Q: What does HSE06 give for an adatom of Ni on free-standing puckered monolayer SnS (remark: the same atoms are lower as another defect; such sites, shapes and spins missed their lab check)?
A: The minimum Ni–S distance for defect charge -1 is 2.14 Å, the Bader charge of the Ni atom in charge state -1 is 0.02 e, the total spin magnetization for charge state -2 is 0.0 μ_B, the minimum Ni–S distance for defect charge -2 is 2.14 Å and the Bader charge of the Ni atom in charge state -2 is 0.01 e.

Task: estimate the DD-RSH-CAM result for interstitial Ni in 1T-HfS2 (P-3m1) (remark: this charge state isn't settled).
Answer: dNN(Ni–S) at q = +2 2.51 Å